First-principles data

Calculations on BiPaCl2F6 (Pmmn, orthorhombic) with r2SCAN+rVV10 yield a computed smallest direct gap including spin–orbit coupling (SOC) of 2.48 eV.

With r2SCAN shifted to the HSE06 gap, we obtain for Rb2AgEuF6 (P-1, triclinic) a refractive index in the long-wavelength limit of 1.61, an ε_inf of 2.59, a refractive index at a wavelength of 589 nm of 1.73, a Δn (long-wavelength limit) of 0.091, an optical anisotropy Δn (589 nm) of 0.170 and a photon energy at which the direct absorption coefficient reaches 1 μm⁻¹ of 2.73 eV.